Ca3Cu2Al7 in #166 was studied in r2SCAN, where its net magnetic moment μ equals 0.00 μB/atom.
LiNbTe2 in #11 was studied in r2SCAN, where its net magnetic moment μ equals 0.00 μB/atom.
Within r2SCAN, SrZn(CN2)2 in Cmc21 is found to have a net magnetic moment μ of 0.00 μB/atom.
Within r2SCAN, Ho2O3 in C2/m (remark: 4f moments left out) is found to have a net magnetic moment μ of 0.00 μB/atom.
LiRuCuSi in #216 was studied in r2SCAN, where its net magnetic moment μ equals 0.00 μB/atom.
Si3OCl4 in #11 was studied in r2SCAN+D4, where its net magnetic moment μ equals 0.00 μB/atom.
Within r2SCAN, LaC6 in #166 is found to have a net magnetic moment μ of 0.00 μB/atom.
RbMg2InCl6 in P63/mmc was studied in HSE06+D3, where its net magnetic moment μ equals 0.00 μB/atom.